We ran DFT-PBEsol on ordered Zr0.5Ti0.5O2 (Pmc21) and found that its wavenumber of the lowest-lying optical phonon at the Brillouin zone centre (negative if imaginary) is 33.26 cm-1, its directionally averaged lattice thermal conductivity κL at 300 K is 3.128 W/m-K and its lattice thermal conductivity (κxx + κyy + κzz)/3 at 300 K with one isotope per element is 3.133 W/m-K.

We ran PET-OMat-S+D3(BJ) (machine-learned potential) on Sn2SiS2Se4 (P3m1) (at 1 GPa) and found that its wavenumber of the lowest-lying optical phonon at the Brillouin zone centre (negative if imaginary) is 22.71 cm-1.

We ran DFT-PBEsol on Cr2MoFe (Fm-3m) (remark: not the ground state) and found that its wavenumber of the lowest-lying optical phonon at the Brillouin zone centre (negative if imaginary) is 170.8 cm-1.

We ran rVV10 on PtPdSe4 (P21/c) and found that its wavenumber of the lowest-lying optical phonon at the Brillouin zone centre (negative if imaginary) is 15.49 cm-1.

We ran DFT (r2SCAN) on Mn2SnS4 (Cmmm) and found that its wavenumber of the lowest-lying optical phonon at the Brillouin zone centre (negative if imaginary) is 74.70 cm-1.

When RuAgZn2 (P4/mmm) is calculated with hybrid DFT (HSE06), the wavenumber of the lowest-lying optical phonon at the Brillouin zone centre (negative if imaginary) is 107.1 cm-1.

When Sr2AlNbO6 (Fm-3m) is calculated with DFT-PBEsol (remark: doubtful: two programs disagree under PBEsol), the wavenumber of the lowest-lying optical phonon at the Brillouin zone centre (negative if imaginary) is -52.64 cm-1.

When ScAlO3 (R32) is calculated with DFT-PBEsol, the wavenumber of the lowest-lying optical phonon at the Brillouin zone centre (negative if imaginary) is 206.6 cm-1, the average high-frequency dielectric constant is 4.144, the directionally averaged lattice thermal conductivity κL at 300 K is 10.13 W/m-K, the phonon thermal conductivity κph in the plane normal to c at 300 K is 10.54 W/m-K, the lattice thermal conductivity in the c direction at 300 K is 9.302 W/m-K and the lattice thermal conductivity (κxx + κyy + κzz)/3 at 300 K with one isotope per element is 10.13 W/m-K.

We ran DFT-PBEsol on In2AlN3 (P3m1) and found that its wavenumber of the lowest-lying optical phonon at the Brillouin zone centre (negative if imaginary) is 69.84 cm-1, its directionally averaged lattice thermal conductivity κL at 300 K is 55.70 W/m-K, its phonon thermal conductivity κph in the plane normal to c at 300 K is 62.08 W/m-K, its lattice thermal conductivity in the c direction at 300 K is 42.95 W/m-K and its lattice thermal conductivity (κxx + κyy + κzz)/3 at 300 K with one isotope per element is 56.10 W/m-K.

When ordered Ga0.2Al0.8P (I-4) (under biaxial strain of -0.5% in the (110) plane) is calculated with DFT-PBEsol, the wavenumber of the lowest-lying optical phonon at the Brillouin zone centre (negative if imaginary) is 130.7 cm-1, the average high-frequency dielectric constant is 8.719 and the static refractive index n(0) averaged over directions is 2.953.

When MgBi2O6 (P42/mnm) (+1% biaxial strain in the (001) plane, other dimensions held) is calculated with DFT (r2SCAN), the wavenumber of the lowest-lying optical phonon at the Brillouin zone centre (negative if imaginary) is 68.23 cm-1.

We ran PET-MAD-S 1.6 (machine-learned potential) on SrCuSn (P63/mmc) and found that its wavenumber of the lowest-lying optical phonon at the Brillouin zone centre (negative if imaginary) is 56.41 cm-1.

When AgMg2GaO4 (I-42m) is calculated with PET-OMAD-S (machine-learned potential), the wavenumber of the lowest-lying optical phonon at the Brillouin zone centre (negative if imaginary) is 80.00 cm-1.

We ran hybrid DFT (HSE06) on CaPdGa2Ge (I4mm) and found that its wavenumber of the lowest-lying optical phonon at the Brillouin zone centre (negative if imaginary) is 104.4 cm-1.

When PtAg3 (Pm-3m) ([001] axis strained uniaxially by -1%) is calculated with WC, the wavenumber of the lowest-lying optical phonon at the Brillouin zone centre (negative if imaginary) is 114.6 cm-1.

When Li2ZnAsS4 (I-42m) is calculated with DFT-PBEsol, the wavenumber of the lowest-lying optical phonon at the Brillouin zone centre (negative if imaginary) is 62.62 cm-1.

When TiZnAl (P-6m2) (cell parameters taken from TiZnGa) is calculated with DFT (r2SCAN), the wavenumber of the lowest-lying optical phonon at the Brillouin zone centre (negative if imaginary) is 106.6 cm-1, the phonon-limited basal-plane resistivity at 300 K is 49.51 uOhm cm, the e-ph resistivity at 300 K (I ∥ c) is 14.18 uOhm cm, the EPC constant λ is 0.249 and the electronic mean free path at T = 300 K is 7.914 nm.

When Zr3S2Se2Te2 (P3m1) is calculated with r²SCAN+rVV10, the wavenumber of the lowest-lying optical phonon at the Brillouin zone centre (negative if imaginary) is 19.19 cm-1.

We ran DFT (r2SCAN) on LaAl2GaN4 (Pmm2) and found that its wavenumber of the lowest-lying optical phonon at the Brillouin zone centre (negative if imaginary) is 108.2 cm-1, its average high-frequency dielectric constant is 6.143 and its static refractive index n(0) averaged over directions is 2.478.

We ran PET-MAD-S 1.6 (machine-learned potential) on Li6Ag2B (Fm-3m) and found that its wavenumber of the lowest-lying optical phonon at the Brillouin zone centre (negative if imaginary) is 38.20 cm-1.

We ran DFT (LDA) on SiI4 (I-42m) and found that its wavenumber of the lowest-lying optical phonon at the Brillouin zone centre (negative if imaginary) is 31.72 cm-1.

When AuCu2PS4 (I-42m) is calculated with DFT-PBEsol, the wavenumber of the lowest-lying optical phonon at the Brillouin zone centre (negative if imaginary) is 15.80 cm-1.

When K2Na2OSe (P4mm) ((100) plane strained biaxially by +1.6%, remaining dimensions unchanged) is calculated with DFT-PBEsol, the wavenumber of the lowest-lying optical phonon at the Brillouin zone centre (negative if imaginary) is -54.33 cm-1, the average high-frequency dielectric constant is 3.837 and the static refractive index n(0) averaged over directions is 1.959.

We ran SevenNet-0 (machine-learned potential) on TiNi4Cu (F-43m) and found that its wavenumber of the lowest-lying optical phonon at the Brillouin zone centre (negative if imaginary) is -44.53 cm-1.

We ran DFT-PBEsol on SrCa2AuN (P4/mmm) and found that its wavenumber of the lowest-lying optical phonon at the Brillouin zone centre (negative if imaginary) is 28.55 cm-1.

When Cs2BaCd2Se4 (C2/m) (+3.6% strain along the [100] axis, no transverse cell relaxation) is calculated with DFT (r2SCAN), the wavenumber of the lowest-lying optical phonon at the Brillouin zone centre (negative if imaginary) is 32.85 cm-1, the average high-frequency dielectric constant is 4.433 and the static refractive index n(0) averaged over directions is 2.106.

When ordered In0.25Ga0.5Al0.25As (Cm) (cell parameters taken from InGa2AlP4) is calculated with DFT (r2SCAN), the wavenumber of the lowest-lying optical phonon at the Brillouin zone centre (negative if imaginary) is 40.94 cm-1, the average high-frequency dielectric constant is 9.814 and the static refractive index n(0) averaged over directions is 3.133.

We ran rev-vdW-DF2 on In3BN4 (P-43m) and found that its wavenumber of the lowest-lying optical phonon at the Brillouin zone centre (negative if imaginary) is 119.6 cm-1.

We ran DFT (r2SCAN) on Ba2AuP (Fm-3m) ((111) plane strained biaxially by +1.5%, remaining dimensions unchanged) and found that its wavenumber of the lowest-lying optical phonon at the Brillouin zone centre (negative if imaginary) is 57.91 cm-1, its average high-frequency dielectric constant is 14.38 and its static refractive index n(0) averaged over directions is 3.793.

When tetradymite (Bi2Te2S) (R-3m) is calculated with DFT (LDA), the wavenumber of the lowest-lying optical phonon at the Brillouin zone centre (negative if imaginary) is 42.96 cm-1.

When t-HfO2 (+1.8% shear, axes [001] and [110]) is calculated with hybrid DFT (HSE06), the wavenumber of the lowest-lying optical phonon at the Brillouin zone centre (negative if imaginary) is 79.97 cm-1.

We ran DFT (r2SCAN) on ordered Sc0.5Ga0.125Al0.375N (R3m) and found that its wavenumber of the lowest-lying optical phonon at the Brillouin zone centre (negative if imaginary) is 82.79 cm-1, its directionally averaged lattice thermal conductivity κL at 300 K is 8.877 W/m-K, its phonon thermal conductivity κph in the plane normal to c at 300 K is 9.294 W/m-K, its lattice thermal conductivity in the c direction at 300 K is 8.042 W/m-K and its lattice thermal conductivity (κxx + κyy + κzz)/3 at 300 K with one isotope per element is 8.887 W/m-K.